Computed values

We ran B3LYP-D4/C-PCM with 12 explicit outer waters on [Ru(HO2)2(H2O)4]⁺ in aqueous solution (octahedral, doublet, ligand bound by 2 O, protonated at O ×2; ligand, in any protonation state: peroxide) and found that its average distance from ruthenium to the oxygen donor atoms of the ligand is 1.935 Å, its Ru–water bond distance (avg.) is 2.118 Å, its number of solute–H···OH₂ hydrogen bonds to the outer waters is 8 and its n_HB accepted from outer-shell waters is 4. We ran r2SCAN on r2SCAN+rVV10 geometries on an O atom (in C5H7O2; bonded to C; accepting 2 H bonds from O) of reacted acetylacetone (enol) (split into C5H7O2 (on Hf) and H (on O)) on hydroxylated monoclinic HfO2 (001) facet with 7.6 μ-OH groups per nm² (adsorbed at an areal density of 0.95/nm²) (remark: other products may be lower) and found that its Bader effective charge of oxygen in the ground state is -1.24 e, its Bader charge of O with the core hole (hole charge included) is -0.74 e and its core-hole-induced increase in the adsorbate's Bader electron count (overestimates CT) is 0.15. When the aqueous cleavage of the Ti-N bond of Ti(OH)3-NHTi(OH)3 (a cluster model of the oxidised surface of a nitride of Ti) by oxalic acid (3 additional explicit water molecules, 1 M etchant, pathway in which the metal first binds the incoming group) is calculated with ωB97M-V/SMD//B3LYP-D4 (remark: this method missed its lab check; the change with temperature is unreliable; rough, as its top isn't a saddle; the metal has fewer neighbors than in many solids, so may react far more easily than its film; the metal may hold too few waters; ωB97M-V's barriers on metals are below measured ones; forms with a further bridge, which can be much lower, were left out), the ΔG‡ at 80 °C (maximum rise in G from the reactants or any prior minimum) is 72.5 kJ mol⁻¹ and the lg(k/s⁻¹) per bond from Eyring theory at 80 °C and c(etchant) = 1 mol/L is 2.1. When the reaction Mo(CO)6 → Mo(CO)5* + CO* at a full inhibitor layer of hexafluoroacetylacetone (enol) (bound by Hhfac → C5HO2F6* + ½ H2; 2.6 per nm²) on bare Mo(110) surface (surface cell area 1.54 nm², p = 10 Pa) is calculated with transition-state theory on optB88-vdW//r2SCAN+rVV10 (remark: not checked against measurements; from a constrained structure, not a true saddle; the inhibitors move aside, over an unknown barrier; the top may be a constrained point on the way into the layer; with estimated vibrations), the log₁₀ of the net reaction rate per surface site (s⁻¹) at 150 °C, side reactions ignored is -43.4, the log₁₀ of the net reaction rate per surface site (s⁻¹) at 250 °C, side reactions ignored is -35.5 and the log₁₀ of the net reaction rate per surface site (s⁻¹) at 350 °C, side reactions ignored is -30.0. When a Mg atom (in C5H5Mg; bonded to 5 C, and to O of the surface) of reacted MgCp2 (split into C5H5Mg (on O) and C5H5 (on Si)) on dried a-SiO2 with strained, exposed Si atoms and 1.4 free OH groups per nm² (adsorbed at an areal density of 0.69/nm²) is calculated with r2SCAN ΔSCF on r2SCAN+rVV10 geometries (remark: not checked against measurements; one small patch, and a learned potential made the glass; the surface is metastable, as it has a lower form; other products may be lower), the core-level Mg 2p3/2 binding-energy shift (relative to Mg bonded to 10 C in gaseous MgCp2) is 0.42 eV, the initial-state part of the Mg 2p3/2 shift (relative to Mg bonded to 10 C in gaseous MgCp2) is 0.75 eV and the final-state (screening) part of the Mg 2p3/2 shift (relative to Mg bonded to 10 C in gaseous MgCp2) is -0.33 eV. When the reaction CH3C* + O* → CH2C* + OH* on the Ni(111) surface is calculated with RPBE//rev-vdW-DF2 (remark: not checked against measurements), the reaction energy with each species adsorbed separately is 0.61 eV. We ran r²SCAN on a Cl_Si center in Si (defect charge of +1) (remark: rough, as its electronic state depends on the k-points; its structure depends on the supercell's size) and found that its Cl off-site displacement Δr is 0.34 Å. When a Ga atom (bonded to 5 O; 3.94 Å from the defect) at an O vacancy (charge +2; the missing O was bonded to 1 Ga and 2 Zn; nearest metals Ga at 2.0 Å, Ga at 3.0 Å, Zn at 3.0 Å, Zn at 3.0 Å and Ga at 3.1 Å) in amorphous InGaZnO4 quenched at 270 K/ps is calculated with r²SCAN (remark: not checked against measurements; a learned potential made the glass; includes a lasting rearrangement of the glass; without the cell's charged background, about 0.2 eV higher per unit of positive charge; with the core hole its sign may differ), the Ga 1s XPS binding energy shift (initial-state approximation) referenced to the mean of all Ga sites in the defect-free film is -0.14 eV and the ΔE_B(Ga 1s, initial state) with respect to the same site in the defect-free cell is 0.17 eV. When a neutral P atom on Si's site in clean Sb-terminated Si(001)-(2×1) (cell cross-section 2.36 nm² parallel to the surface) is calculated with HSE06-D3(BJ)//r2SCAN+rVV10 (remark: r2SCAN+rVV10 missed its lab check; its electronic state is in doubt), the segregation energy from layer 9 to layer 2, negative if favorable is 0.06 eV, the segregation energy from the ninth to the third atomic layer (between the dimer rows), negative if favourable is 0.21 eV, the ΔE(9→4) between dimer rows, negative when favorable is 0.16 eV, the E(layer 4, under a dimer row) − E(layer 9) is -0.10 eV and the energy change on moving the atom from the ninth to the sixth layer is -0.01 eV. We ran HSE06-D3(BJ)//r2SCAN+rVV10 with a ωB97M-V cluster correction on the etch step (*GeH)(*Si)2SiF + HF(g) + H2O(g) → (*GeH)(*Si)SiF2 + *SiH + H2O(g) (HF breaking the Si-Si back bond, with H2O as the proton's relay) on (2×1)-reconstructed Si0.5Ge0.5(100) surface with each dimer atom terminated by one hydrogen atom (initial coordination shell of Si: F at 1.62 Å, two Si at 2.35 and 2.36 Å, Ge at 2.46 Å, rupture of the 2.36 Å bond, supercell area 1.22 nm²) (remark: r2SCAN+rVV10 missed its lab check on barriers; one random arrangement of the alloy) and found that its activation energy E_a with respect to the adsorbed reactant state is 1.28 eV, its TS energy relative to isolated reactants is 0.46 eV and its E_a,rev (from adsorbed products) is 1.77 eV. We ran harmonic transition-state theory on optB88-vdW//rev-vdW-DF2 on the splitting of CH2C(C)CH2* into CH2CC* and CH2* on the Al3Ta(110) surface with aluminum as the outermost layer (remark: the same calculation in rev-vdW-DF2 missed its lab check on barriers) and found that its base-10 logarithm of the forward reaction rate constant in s⁻¹ at 200 °C is -1.6, its base-10 logarithm of the forward reaction rate constant in s⁻¹ at 300 °C is 1.0, its base-10 logarithm of the forward reaction rate constant in s⁻¹ at 400 °C is 2.9 and its base-10 logarithm of the per-site reverse rate constant in s⁻¹ at 300 °C and unit coverages is 4.3. We ran r2SCAN-D4/SMD//B3LYP-D4 on the aqueous oxidation of the Si-Si bond of SiH2(OH)-SiH2OH (a cluster model of silicon) by H2O2 (3 further explicit waters, etchant at 1 mol/L, an alternative to the lowest path found, multistep oxidation) (remark: this method missed its lab check) and found that its ΔG‡ at 25 °C (maximum rise in G from the reactants or any prior minimum) is 57.8 kJ mol⁻¹. We ran r2SCAN+rVV10 on free-standing TiO2 in the rutile structure (P42/mnm, (101) slab, thickness = 10 cation layers) (clean slab) (remark: the same calculation in HSE06 missed its lab check; the k-mesh can miss a band edge) and found that its depth of the bulk valence band maximum below the average of the two surface vacuum levels is 6.90 eV. We ran r2SCAN+rVV10 on GaEt3 adsorbed on hydroxylated wurtzite ZnO(0001), with 5.6 bridging OH per nm² (coverage 0.92 per nm², reacted: split into GaC4H10 (on O) and C2H5 (on Zn), 1 Ga-C bond opened) (remark: not checked against measurements; the slab has an unscreened polarization field; other products may be lower) and found that its ΔE_ads, reactive, from the gas phase (exothermic < 0) is -2.32 eV. We ran rev-vdW-DF2 on CH4(ads) on RuAl(100) with Al termination and found that its adsorption zero-point energy difference, adsorbed minus free state is 0.02 eV, its net charge of the adsorbed species by Bader analysis is -0.03 e, its work-function difference between the surface with and without the adsorbate, one adsorbate per 1.07 nm² is -0.05 eV and its highest-frequency harmonic mode of the adsorbate is 3056 1/cm. When the aqueous equilibrium [Sb(OH)4]⁻ + C6H6O2 ⇌ [Sb(C6H4O2)(OH)2]⁻ + 2 H2O (ligand, in any protonation state: catecholate) is calculated with ωB97M-V/SMD//B3LYP-D4 with no outer waters (remark: not checked against measurements, and ωB97M-V/SMD's mean absolute error on binding constants is 8.1 log units), the decadic logarithm of K_eq at 25 °C is 9.6 and the standard molar Gibbs energy of reaction at 25 °C is -55.0 kJ mol⁻¹.